{"formula": "amorphous SiO2 with 4.1 OH/nm²", "case": "reaction [C5H12O2Si]H* + RuO4 → [C5H12O2Si]ORuO2(OH)* at a full inhibitor layer of trimethoxy(propyl)silane (bound by Si(nPr)(OMe)3 + H* → SiC5H13O2* + CH4O; 2.8 per nm²), less one molecule per cell,, in-plane cell area 1.45 nm²", "xc": "r2SCAN+rVV10", "remark": "one patch of a glass that a learned potential made; the slab has a lower form", "reacting H-O distance at the transition state [Å]": 1.17, "reacting C-O distance at the transition state [Å]": 2.68, "reacting C-H distance at the transition state [Å]": 1.42}
{"formula": "amorphous HfO2 with 6.7 OH/nm²", "case": "reaction O-H* + Hf(OtBu)4 → O-Hf(OtBu)3* + tBuOH (Hf(OtBu)4 = tetrakis(tert-butoxo)hafnium) at a full inhibitor layer of butylphosphonic acid (bound by BuPO3H2 + OH* → PC4H10O3* + H2O; 3.3 per nm²), less one molecule per cell,, in-plane cell area 1.19 nm²", "xc": "r2SCAN+rVV10", "remark": "a surface atom is drawn up, over an unknown barrier; an unconfirmed saddle; one patch of a glass that a learned potential made", "shorter of the two H-O distances involved in the reaction at the transition state [Å]": 1.10, "larger reactive H-O separation at the transition state [Å]": 1.35, "shorter of the two Hf-O distances involved in the reaction at the transition state [Å]": 2.16, "larger reactive Hf-O separation at the transition state [Å]": 2.22}
{"formula": "wurtzite CoO(0001) with 5.7 bridging OH per nm² (a model of cobalt's native oxide)", "case": "reaction Ru(EtCp)2 → C14H17Ru* + H* (by C-H scission, and then H2O leaves to the gas; Ru(EtCp)2 = bis(ethylcyclopentadienyl)ruthenium) at a full inhibitor layer of acetic acid (bound by AcOH + OH* → C2H3O2* + H2O; 5.7 per nm²), less one molecule per cell,, 1.40 nm² cell", "xc": "r2SCAN+rVV10", "reacting H-O distance at the transition state [Å]": 1.21, "reacting C-Co distance at the transition state [Å]": 2.19, "reacting C-H distance at the transition state [Å]": 1.44, "reacting O-Co distance at the transition state [Å]": 2.93}
{"formula": "a-Si3N4 slab terminated by NH2 (4.3 nm⁻²) and NH (4.3 nm⁻²)", "case": "reaction N-H* + Hf(OiPr)4 → N-Hf(OiPr)3* + iPrOH (Hf(OiPr)4 = tetraisopropoxohafnium) at a full inhibitor layer of acetic acid (bound by AcOH + NH2* → C2H3O2* + NH3; 4.3 per nm²), in-plane cell area 1.16 nm²", "xc": "r2SCAN+rVV10", "remark": "one patch of a glass that a learned potential made; the slab has a lower form", "reacting H-O distance at the transition state [Å]": 1.20, "reacting Hf-N distance at the transition state [Å]": 2.48, "reacting N-H distance at the transition state [Å]": 1.32, "reacting Hf-O distance at the transition state [Å]": 2.15}
{"formula": "amorphous Al2O3 with 7.2 OH/nm²", "case": "reaction O-H* + AlMe2(OiPr) → O-AlMe2* + iPrOH (AlMe2(OiPr) = isopropoxodimethylaluminium) at a full inhibitor layer of (dimethylamino)trimethylsilane (bound by SiMe3(NMe2) + H* → SiC3H9* + C2H7N; 2.7 per nm²), in-plane cell area 1.11 nm²", "xc": "r2SCAN+rVV10", "remark": "one patch of a glass that a learned potential made; the slab has a lower form", "shorter of the two H-O distances involved in the reaction at the transition state [Å]": 1.22, "larger reactive H-O separation at the transition state [Å]": 1.26, "shorter of the two Al-O distances involved in the reaction at the transition state [Å]": 1.81, "larger reactive Al-O separation at the transition state [Å]": 1.96}
{"formula": "disordered RuO2 adlayer on Ru(0001) with surface OH coverage of 3.8 per nm² (model of native RuOx on Ru)", "case": "reaction Hf(NMe2)4 → C8H23HfN4* + H* (by C-H scission; Hf(NMe2)4 = tetrakis(dimethylamido)hafnium) at a full inhibitor layer of aniline (bound by aniline + OH* → C6H6N* + H2O; 3.8 per nm²), less one molecule per cell,, in-plane cell area 1.57 nm²", "xc": "r2SCAN+rVV10", "remark": "its electronic state is in doubt; one patch of a glass that a learned potential made", "reacting H-O distance at the transition state [Å]": 1.28, "reacting C-H distance at the transition state [Å]": 1.34, "reacting C-Ru distance at the transition state [Å]": 4.10}
{"formula": "bare (111) face of copper", "case": "reaction [CH2O3S]H* + RuO4 → [CH2O3S]ORuO2(OH)* at a full inhibitor layer of methanesulfonic acid (bound by MeSO3H → CH3SO3* + ½ H2; 5.4 per nm²), in-plane cell area 1.48 nm²", "xc": "r2SCAN+rVV10", "remark": "an unconfirmed saddle; the reference layer relaxed to a lower form", "reacting H-O distance at the transition state [Å]": 1.06, "reacting C-O distance at the transition state [Å]": 2.20, "reacting C-H distance at the transition state [Å]": 1.59}
{"formula": "amorphous Ta2O5 with 4.7 OH/nm²", "case": "reaction O-H* + MoO2Cl2 → O-MoOCl2(OH)* at a full inhibitor layer of butylphosphonic acid (bound by BuPO3H2 + OH* → PC4H10O3* + H2O; 4.7 per nm²), less one molecule per cell,, in-plane cell area 1.27 nm²", "xc": "r2SCAN+rVV10", "remark": "a surface atom is drawn up, over an unknown barrier; an unconfirmed saddle; one patch of a glass that a learned potential made; the reference layer relaxed to a lower form; the slab has a lower form", "shorter of the two H-O distances involved in the reaction at the transition state [Å]": 1.14, "larger reactive H-O separation at the transition state [Å]": 1.32, "reacting Mo-O distance at the transition state [Å]": 2.07}